Al3AsS6 (P6_3)
functional: time-dependent r2SCAN
main peak position of the TDDFT energy-loss function: 18.4 eV

Si3C4P (P-43m)
functional: time-dependent LDA
main peak position of the TDDFT energy-loss function: 23.2 eV

Na2Sr2N (P-3m1)
functional: time-dependent r2SCAN
main peak position of the TDDFT energy-loss function: 6.0 eV

Tc2OsC (P-6m2)
functional: time-dependent r2SCAN
main peak position of the TDDFT energy-loss function: 29.8 eV

LiAlSiS4 (I-4)
functional: time-dependent LDA
main peak position of the TDDFT energy-loss function: 18.7 eV

divanadium pentasulfide (Fdd2)
functional: time-dependent r2SCAN
main peak position of the TDDFT energy-loss function: 19.7 eV

stishovite (silicon dioxide) (P4_2/mnm)
functional: time-dependent r2SCAN
main peak position of the TDDFT energy-loss function: 28.8 eV

W5Ir2B14 (P21/m)
functional: time-dependent r2SCAN
main peak position of the TDDFT energy-loss function: 26.3 eV

TlCr3V2S8 (Cm)
functional: time-dependent r2SCAN
main peak position of the TDDFT energy-loss function: 21.9 eV

Tb4CO3 (P2/c)
functional: time-dependent r2SCAN
main peak position of the TDDFT energy-loss function: 37.2 eV

rutile germanium oxide
functional: time-dependent r2SCAN
main peak position of the TDDFT energy-loss function: 26.2 eV

W4Re3Ru (Im-3m)
functional: time-dependent r2SCAN
main peak position of the TDDFT energy-loss function: 27.0 eV

K5Sr2O2 (I-42m)
functional: time-dependent r2SCAN
main peak position of the TDDFT energy-loss function: 2.8 eV

LiSi11B6 (P-1)
functional: time-dependent r2SCAN
main peak position of the TDDFT energy-loss function: 17.3 eV

Li2AcAlS4 (I-42m)
functional: time-dependent r2SCAN
main peak position of the TDDFT energy-loss function: 19.5 eV

Ru2B (P4_2/mnm)
functional: time-dependent r2SCAN
main peak position of the TDDFT energy-loss function: 27.1 eV